{"compound": "NH₃ on amorphous SiO₂ with 4.1 OH/nm²", "system": "coverage 0.69 × 10¹⁴ cm⁻², molecular state", "method": "ωB97M-V//r²SCAN+rVV10", "remark": "the same calculation in r2SCAN+rVV10 missed its lab check; one small patch, and a learned potential made the glass; the surface is metastable, as it has a lower form", "Ead (negative values indicate attraction to the surface) [eV]": -0.81}